First-principles data

With DFT-PBEsol, we obtain for In2GaAl3Sb5As [Cm, No. 8] (remark: doubtful: the gap is so narrow that the bands may be inverted) an average electron effective mass of 0.03 m₀.
Calculations on ordered In0.5Ga0.5ScO3 [R3, No. 146] with DFT-PBE yield an average electron effective mass of 0.39 m₀.
Calculations on ordered In0.75Ga0.25Te0.5Se0.25S0.25 [Cm, No. 8] with r2SCAN+D4 yield an average electron effective mass of 0.13 m₀.
Calculations on a sheet of NbMoReS6 [Cm] (1 layer) with r2SCAN+D3(BJ)-ATM (remark: doubtful) yield an average electron effective mass of 0.76 m₀.
With rev-vdW-DF2, we obtain for Pb3GeSSeTe2 [Pmm2, No. 25] an average electron effective mass of 0.14 m₀.
With PBE+D3(BJ), we obtain for LiSbO3 [R-3, No. 148] an average electron effective mass of 0.44 m₀.
Calculations on TeMoO6 [P4/mmm, No. 123] with DFT (LDA) yield an average electron effective mass of 0.24 m₀.
Calculations on ordered Li2S0.5Se0.5 [R-3m, No. 166] with DFT (LDA) yield an average electron effective mass of 0.39 m₀.
Calculations on a sheet of InGaS2 [P-3m1] (3 layers) with PBEsol+D3 yield an average electron effective mass of 0.19 m₀.
With DFT-PBE, we obtain for Na4MnNiCl8 [P2/m, No. 10] an average electron effective mass of 2.94 m₀.
With DFT-PBE, we obtain for ScAlO3 [R3c, No. 161] (remark: doubtful) an average electron effective mass of 2.80 m₀.
With TASK, we obtain for ordered Mg0.5Zn0.5S0.75Se0.25 [Pmm2, No. 25] an average electron effective mass of 0.28 m₀.
With DFT-r2SCAN, we obtain for pyrite-type MgTe2 an average electron effective mass of 0.51 m₀.
With optB88-vdW, we obtain for ordered YSc0.5Ga0.5AlN3 [C2, No. 5] an average electron effective mass of 0.38 m₀.
Calculations on MgGeO3 [R32, No. 155] with DFT-PBE yield an average electron effective mass of 0.30 m₀.
With DFT-r2SCAN, we obtain for Y2ScInAlN5 [Imm2, No. 44] an average electron effective mass of 0.37 m₀.
Calculations on In4Al2B2SbAs7 [Amm2, No. 38] with DFT (LDA) (remark: doubtful: the gap is so narrow that the bands may be inverted) yield an average electron effective mass of 0.04 m₀.
With DFT-PBEsol, we obtain for Na6Mn2C2AsPO14 [Pm, No. 6] an average electron effective mass of 0.56 m₀.
With DFT (LDA), we obtain for a free-standing 2D crystal of Sb2S3 [P-3m1, No. 164] (1 layer) an average electron effective mass of 0.15 m₀.
Calculations on GaScAlBN4 [Aem2, No. 39] with DFT-PBE yield an average electron effective mass of 1.12 m₀.
Calculations on a free-standing 2D crystal of SbInSeTe2 [R3m, No. 160] (1 layer) with PBE+D3(BJ) yield an average electron effective mass of 0.25 m₀.
Calculations on Bi4Se3SI4 [Pm, No. 6] with DFT-PBEsol yield an average electron effective mass of 0.28 m₀.
Calculations on a free-standing 2D crystal of W2MoS4Se2 [Cm, No. 8] (1 layer) with DFT (LDA) yield an average electron effective mass of 0.49 m₀.
With rSCAN, we obtain for Ba2SrTi3O9 [Cmmm, No. 65] an average electron effective mass of 0.63 m₀.